Simulation summary

We ran r2SCAN+SOC on the (001) surface of NbGe in P213 (7.6 Å film) and found that its E$_{vac}$ − E$_F$ is 4.07 eV.
We ran SOGGA on the (11$\bar{2}$0) facet of sodium beryllium phosphide (NaBeP) in P6$_3$/mmc (slab thickness = 5.5 Å) and found that its surface energy per unit area is 1.11 J/m^2.